Calculated properties

| Crystal | Symmetry | System | Theory | Remark | Mean phonon-defect scattering rate from the force-constant change alone (2 THz) [ns⁻¹] | Mean phonon-defect scattering rate from the force-constant change alone (3 THz) [ns⁻¹] | Mean phonon-defect scattering rate from the force-constant change alone (4 THz) [ns⁻¹] | Mean phonon-defect scattering rate from the force-constant change alone (6 THz) [ns⁻¹] | Mean phonon-defect scattering rate from the force-constant change alone (8 THz) [ns⁻¹] | Mean phonon-defect scattering rate from the force-constant change alone (12 THz) [ns⁻¹] |
|---|---|---|---|---|---|---|---|---|---|---|
| 3C-SiC | F-43m | rhodium substitutional on silicon, 1E20 defects/cc, defect charge +1, free-carrier scattering off | HSE06 (partly with r²SCAN force constants) + T-matrix and Boltzmann transport | the same calculation in r2SCAN missed its lab check on dopants that give free carriers; the defect's scattering is probably a little low; from a small supercell, whose images affect the defect strongly | 0.037 | 0.21 | 0.77 | 7.8 | 110 | 49 |